First-principles data

Compound & Theory & Remark & Adatom adsorption energy, E_ads = E(slab+atom) − E(slab) − E(atom) [eV] \\
\hline
a single Si adatom on bare WC(0001), ending in W & rev-vdW-DF2 & not checked against measurements & -5.024 \\